Calculated properties

Crystal  Space group  Case  Functional  Remark  Result
hexagonal MnNiGe  -  uniaxial [1-100] strain of +3%  r²SCAN  -  density of states within about 0.2 eV of the Fermi energy 0.559 states/eV per atom; spin polarisation near the Fermi level -43.98 %; maximum site-projected spin moment 3.624 Bohr magnetons
ordered InAs0.5Sb0.5  P-4m2, no. 115  -  r2SCAN+rVV10  -  density of states within about 0.2 eV of the Fermi energy 0.397 states/eV per atom
ordered Cd0.5Zn2.5Sb2  P-42m, no. 111  -  revTPSS  doubtful  density of states within about 0.2 eV of the Fermi energy 0.260 states/eV per atom
Hg6PAs  P-6m2  -  PBE+D3(BJ)  -  density of states within about 0.2 eV of the Fermi energy 0.441 states/eV per atom
ScTaH2  Pmmm, no. 47  +1.5% biaxial strain parallel to (001)  GGA-PBE  -  density of states within about 0.2 eV of the Fermi energy 0.401 states/eV per atom; mean carrier speed at the Fermi energy 3.495 10⁵ m/s
SiC  Pmma, no. 51  pressurized to 8 GPa  r²SCAN  -  density of states within about 0.2 eV of the Fermi energy 0.279 states/eV per atom; mean carrier speed at the Fermi energy 6.402 10⁵ m/s
Fe2CoPd  P4/mmm, no. 123  -  GGA-PBEsol  -  density of states within about 0.2 eV of the Fermi energy 0.714 states/eV per atom; mean carrier speed at the Fermi energy 3.285 10⁵ m/s; spin polarisation near the Fermi level -56.36 %; maximum site-projected spin moment 2.893 Bohr magnetons
CrTiCN  R3m, no. 160  -2% biaxial strain parallel to (0001)  optB88-vdW  -  density of states within about 0.2 eV of the Fermi energy 0.732 states/eV per atom; mean carrier speed at the Fermi energy 2.191 10⁵ m/s; spin polarisation near the Fermi level 40.32 %
TaWSe4  P-6m2  -  rVV10  -  density of states within about 0.2 eV of the Fermi energy 0.447 states/eV per atom
Sr2TiNbO6  I4/m  +1.5% biaxial strain in the (001) plane  r2SCAN+rVV10  -  density of states within about 0.2 eV of the Fermi energy 0.218 states/eV per atom
TaMo  Cmmm, no. 65  ε_biax = +1.6% in the (001) plane, all other strains zero  optB88-vdW  -  density of states within about 0.2 eV of the Fermi energy 0.737 states/eV per atom; mean carrier speed at the Fermi energy 6.469 10⁵ m/s; E_strain 12.41 meV/atom; mean in-plane stress σ_∥ (positive = tensile) 7.150 GPa
IrPd2NiGe2  P-4m2, no. 115  uniaxial [001] strain of +1.6%  DFT-LDA  -  density of states within about 0.2 eV of the Fermi energy 0.391 states/eV per atom
LiIn  Pm-3m  -  r²SCAN  -  density of states within about 0.2 eV of the Fermi energy 0.280 states/eV per atom; mean carrier speed at the Fermi energy 12.97 10⁵ m/s
TiPt2CoSi4  Pm  -  r²SCAN  -  density of states within about 0.2 eV of the Fermi energy 0.297 states/eV per atom
Ta2PdS6  -  ultrathin sheet, +0.8% in-plane biaxial strain  r²SCAN  -  density of states within about 0.2 eV of the Fermi energy 0.118 states/eV per atom
Ag5InSn2  Pmm2, no. 25  pressurized to 2 GPa  GGA-PBE  -  density of states within about 0.2 eV of the Fermi energy 0.282 states/eV per atom